Calculated properties

RbPbIO₆ (P6₃22, No. 182) by DFT-r2SCAN => theoretical Kane parameter Ep for the transition across the lowest direct bandgap 0.02 eV
alpha-lithium boron nitride, gap: HSE06, wavelength: 589, thickness: 500 by DFT-r2SCAN => theoretical Kane parameter Ep for the transition across the lowest direct bandgap 1.52 eV
perovskite cadmium titanate (Pnma, No. 62), gap: HSE06, wavelength: 589, thickness: 500 by DFT-r2SCAN => theoretical Kane parameter Ep for the transition across the lowest direct bandgap 0.00 eV
Y2Pt2O7 (Fd-3m), gap: HSE06, wavelength: 275, thickness: 500 by DFT-r2SCAN => theoretical Kane parameter Ep for the transition across the lowest direct bandgap 0.02 eV